| formula | symmetry | case | method | result |
|---|---|---|---|---|
| Zn2Sn3O8 | C2/m | - | DFT (PBEsol) | unit-cell edge length a 9.866 Å; unit-cell parameter b 6.143 Å; c lattice constant 5.416 Å; density ρ 6.318 g/cm^3; ⟨d_NN⟩ 2.031 Å; interaxial angle β in the conventional cell 100.0 deg |
| Hf2BiKO6 | Amm2 | -1.5% equibiaxial strain in (100) | DFT (PBEsol) | unit-cell edge length a 8.299 Å; unit-cell parameter b 5.663 Å; c lattice constant 5.801 Å; density ρ 8.541 g/cm^3; ⟨d_NN⟩ 2.118 Å; minimum distance from Hf to its nearest neighbors 2.002 Å |
| La2OSe2 | P2_1/c | -0.8% equibiaxial strain in (001) | DFT (PBEsol) | unit-cell edge length a 8.810 Å; unit-cell parameter b 7.336 Å; c lattice constant 7.411 Å; density ρ 6.353 g/cm^3; ⟨d_NN⟩ 2.623 Å; minimum distance from La to its nearest neighbors 2.381 Å |
| zinc silicon nitride | R3m | under 15 GPa pressure | DFT (r2SCAN) | unit-cell edge length a 2.983 Å; c lattice constant 15.21 Å; density ρ 5.163 g/cm^3; ⟨d_NN⟩ 1.744 Å; minimum distance from Si to its nearest neighbors 1.623 Å; distance from silicon to the furthest atom in its first coordination sphere 1.623 Å |